Simulation summary

HSE06 on r2SCAN geometries predicts that an O atom (bonded to 3 In and 1 Ga; 3.40 Å from the defect) at an O vacancy with one H 2.9 Å away (charge -1; as H on metal; the missing O was bonded to 3 In; the metals nearest to the vacant site are In at 1.9 Å, In at 1.9 Å, In at 2.0 Å, Zn at 2.9 Å and Ga at 3.5 Å) in non-crystalline InGaZnO4 formed by cooling at 3 kelvin per picosecond (remark: such values missed their lab check; a learned potential made the glass; metals trap two of the electrons, and in HSE06 such forms are almost never as stable as charge +1; includes a lasting rearrangement of the glass) has a ¹⁷O quadrupolar coupling constant C_Q of -2.59 MHz. HSE06 on r2SCAN geometries predicts that an O atom (bonded to 2 In and 1 Ga; 3.27 Å from the defect) at interstitial H (charge +1; as a hydroxyl; nearest metals Zn at 2.4 Å, In at 2.7 Å, In at 2.7 Å, In at 2.8 Å and Zn at 2.9 Å) in non-crystalline In–Ga–Zn oxide with [In]:[Ga]:[Zn] = 2:1:2 (remark: such values missed their lab check; a learned potential made the glass) has a ¹⁷O quadrupolar coupling constant C_Q of 5.16 MHz. HSE06 on r2SCAN geometries gives an O atom (bonded to 2 In and 2 Zn; 2.35 Å from the defect) at interstitial H (charge -1; as a hydroxyl; nearest metals Zn at 2.5 Å, In at 2.5 Å, Zn at 2.6 Å, In at 2.7 Å and Zn at 2.7 Å) in a-InZnO (In:Zn = 1:3) (remark: such values missed their lab check; a learned potential made the glass; it may ionize in a larger cell; metals trap two of the electrons, and in HSE06 such forms are almost never as stable as charge +1; the sign means little, as η is near 1) a ¹⁷O quadrupolar coupling constant C_Q of -2.35 MHz. r2SCAN with semicore states gives an O atom (bonded to 1 In, 1 Ga and 1 Zn at 1.82 to 2.08 Å) in amorphous In-Ga-Zn oxide (In:Ga:Zn = 2:3:1) (defect-free, quenched sample 8) (remark: such values missed their lab check; a learned potential made the glass) a ¹⁷O quadrupolar coupling constant C_Q of 5.47 MHz. HSE06 on r2SCAN geometries predicts that an O atom (bonded to 4 Zn; 3.80 Å from the defect) at an O vacancy (charge 0; the missing O was bonded to 2 Ga and 1 Zn; nearest metals Ga at 1.5 Å, Ga at 1.6 Å, Zn at 2.4 Å, Ga at 3.3 Å and Zn at 3.5 Å) in non-crystalline In–Ga–Zn oxide with [In]:[Ga]:[Zn] = 1:3:6 (remark: such values missed their lab check; a learned potential made the glass) has a ¹⁷O quadrupolar coupling constant C_Q of 1.72 MHz. LAK on r2SCAN geometries predicts that an O atom (bonded to 3 Ga; 2.95 Å from the defect) at an O vacancy holding one H (charge +1; as H on metal; the missing O was bonded to 2 In and 2 Ga; nearest metals Ga at 1.9 Å, In at 2.1 Å, In at 2.3 Å, Ga at 2.5 Å and Ga at 3.7 Å) in amorphous In-Ga oxide (In:Ga = 1:2) (remark: such values missed their lab check; a learned potential made the glass; the structure isn't a minimum in HSE06) has a ¹⁷O quadrupolar coupling constant C_Q of 4.08 MHz. r2SCAN gives an O atom (bonded to 3 In and 1 Zn; 3.86 Å from the defect) at an O vacancy holding one H (charge -1; as H on metal; the missing O was bonded to 4 In; nearest metals In at 1.7 Å, In at 2.4 Å, In at 2.4 Å, In at 2.8 Å and Zn at 3.4 Å) in a-InZnO (In:Zn = 5:1) (remark: such values missed their lab check; a learned potential made the glass; metals trap two of the electrons, and in HSE06 such forms are almost never as stable as charge +1) a ¹⁷O quadrupolar coupling constant C_Q of -1.09 MHz and a quadrupolar asymmetry parameter η_Q of 0.66. r2SCAN gives an O atom (bonded to 2 Ga and 1 Zn; 2.54 Å from the defect) at an O vacancy holding two H (charge 0; as two H on metals; the missing O was bonded to 3 Ga and 1 Zn; nearest metals Ga at 1.7 Å, Ga at 2.0 Å, Ga at 2.4 Å, Zn at 2.7 Å and Ga at 3.5 Å) in amorphous In-Ga-Zn oxide (In:Ga:Zn = 1:4:1) (remark: such values missed their lab check; a learned potential made the glass) a ¹⁷O quadrupolar coupling constant C_Q of 5.74 MHz and a quadrupolar asymmetry parameter η_Q of 0.74. LAK on r2SCAN geometries predicts that an O atom (bonded to 1 In, 1 Ga and 1 Zn at 1.87 to 2.03 Å) in non-crystalline In–Ga–Zn oxide with [In]:[Ga]:[Zn] = 3:1:1 (pristine, quenched model 8) (remark: such values missed their lab check; a learned potential made the glass) has a ¹⁷O quadrupolar coupling constant C_Q of 4.32 MHz. r2SCAN with semicore states predicts that an O atom (bonded to 2 In and 2 Zn at 1.96 to 2.35 Å) in a-InZnO (In:Zn = 1:5) (pristine, quenched model 6) (remark: such values missed their lab check; a learned potential made the glass) has a ¹⁷O quadrupolar coupling constant C_Q of -2.44 MHz. LAK on r2SCAN geometries predicts that an O atom (bonded to 2 In and 1 Ga; 2.30 Å from the defect) at interstitial H (charge +1; as a hydroxyl; nearest metals In at 2.4 Å, In at 2.4 Å, In at 3.0 Å, Ga at 3.1 Å and Ga at 3.1 Å) in amorphous In-Ga oxide (In:Ga = 2:1) (remark: such values missed their lab check; a learned potential made the glass) has a ¹⁷O quadrupolar coupling constant C_Q of 5.43 MHz. HSE06 on r2SCAN geometries gives an O atom (bonded to 1 Ga and 3 Zn; 3.19 Å from the defect) at interstitial H (charge +1; as a hydroxyl; nearest metals Zn at 2.4 Å, Zn at 2.5 Å, Zn at 2.5 Å, Ga at 3.0 Å and Zn at 3.0 Å) in a-GaZnO (Ga:Zn = 1:1) (remark: such values missed their lab check; a learned potential made the glass) a ¹⁷O quadrupolar coupling constant C_Q of 1.42 MHz. r2SCAN predicts that an O atom (bonded to 1 In and 2 Ga; 2.38 Å from the defect) at an O vacancy holding one H (charge -1; as H on metal; the missing O was bonded to 3 Ga; nearest metals Ga at 1.6 Å, Ga at 1.8 Å, Ga at 2.5 Å, Ga at 3.4 Å and Ga at 3.6 Å) in a-InGaO (In:Ga = 1:5) (remark: such values missed their lab check; a learned potential made the glass; metals trap two of the electrons, and in HSE06 such forms are almost never as stable as charge +1; the sign means little, as η is near 1) has a ¹⁷O quadrupolar coupling constant C_Q of 4.63 MHz and a quadrupolar asymmetry parameter η_Q of 0.91. r2SCAN with semicore states gives an O atom (bonded to 2 In and 2 Zn at 1.93 to 2.35 Å) in a-InZnO (In:Zn = 1:2) (pristine, quenched model 3) (remark: such values missed their lab check; a learned potential made the glass) a ¹⁷O quadrupolar coupling constant C_Q of 1.58 MHz. HSE06 on r2SCAN geometries predicts that an O atom (bonded to 4 In; 2.92 Å from the defect) at an O vacancy (charge +2; the missing O was bonded to 4 In; nearest metals In at 2.5 Å, In at 2.5 Å, In at 2.5 Å, In at 2.7 Å and In at 3.5 Å) in amorphous In2O3 (a-In2O3) (remark: such values missed their lab check; a learned potential made the glass) has a ¹⁷O quadrupolar coupling constant C_Q of 2.63 MHz. r2SCAN predicts that an O atom (bonded to 4 In; 2.60 Å from the defect) at interstitial H (charge +1; as a hydroxyl; nearest metals Zn at 2.3 Å, In at 2.6 Å, In at 2.7 Å, In at 2.7 Å and In at 2.8 Å) in a-InZnO (In:Zn = 2:1) (remark: such values missed their lab check; a learned potential made the glass; the structure isn't a minimum in HSE06) has a ¹⁷O quadrupolar coupling constant C_Q of 3.05 MHz and a quadrupolar asymmetry parameter η_Q of 0.80.